InAl5P6 [P31m]
functional: PBEsol+D3
remark: doubtful
me*: 0.32 m₀